tin germanide (SnGe₃) [I4̄2d, no. 122] by r2SCAN -> electronic density of states near the Fermi level (within about 0.4 eV) 0.036 states/eV per atom
lanthanum antimonide (La₅Sb₃) [P6₃/mcm, no. 193], bismuth dopant on an antimony site, 1 in 12 by WC -> electronic density of states near the Fermi level (within about 0.4 eV) 1.026 states/eV per atom
Ti5Se4 [I4/m], Y substituting for Ti (12-fold site), 1 in 15 by r2SCAN -> electronic density of states near the Fermi level (within about 0.4 eV) 0.787 states/eV per atom
Ga₃Al₂N₂SbP₂ [Cm, no. 8] by PBEsol -> electronic density of states near the Fermi level (within about 0.4 eV) 0.104 states/eV per atom, formation energy referenced to the Cm phases of Ga₃Al₂N₂P₃ and Ga₃Al₂N₂Sb₃ 15.24 meV per atom